| Compound | Space group | System | Functional | max. displacement of host atoms [Å] |
|---|---|---|---|---|
| Nb5Si3 | P63/mcm | neutral Nb interstitial, 32-atom cell | PBE | 0.506 |
| rutile germanium dioxide | - | O_{i}[0], biaxial ε_∥ = -0.5% on (001), 24 atoms/cell | PBEsol | 0.591 |
| hcp aluminum | P63/mmc | H_{i}[0], 36-atom supercell | PBEsol | 0.050 |
| tetragonal ordered Hf0.75Zr0.25O2 | I-42m | V_{O}[0] (next to 2 Hf), 24-atom supercell | PBE | 0.107 |
| tetragonal silicon | I41/amd | H_{i}[0], biaxial ε_∥ = +1% on (001), 32 atoms/cell | PBE | 0.435 |
| WSeTe | Pm | neutral W interstitial, 24-atom cell | rev-vdW-DF2 | 0.968 |
| rhombohedral As2FeAlO6 | R3m | O_{i}[0], 40-atom supercell | PBEsol | 0.106 |
| orthorhombic ordered Ge0.875Si0.125 | Amm2 | H_{i}[0], 32-atom supercell | PBEsol | 0.450 |
| tetragonal Ag6InSn | P4/mmm | Sn_{i}[0], 32-atom supercell | PBE | 0.664 |
| trigonal CdZn5O6 | P3m1 | Li_{i}[0], 36-atom supercell | PBE | 0.194 |
| ZnSiN2 | P3m1 | neutral Cu interstitial, 36-atom cell | PBEsol | 2.004 |
| tetragonal CdInGaSe4 | I-4 | H_{i}[0], 35-atom supercell | PBE | 0.410 |